DFT results

InGaZnO4 in the amorphous state, Ga atom (bonded to 4 O; 2.89 Å from the defect) at an O vacancy (charge 0; the missing O was bonded to 3 In and 1 Ga; nearest metals In at 1.9 Å, In at 2.0 Å, In at 2.5 Å, Ga at 2.5 Å and Ga at 2.9 Å)
functional: LAK on r2SCAN geometries
remark: such values missed their lab check; a learned potential made the glass
⁷¹Ga C_Q: -11.2 MHz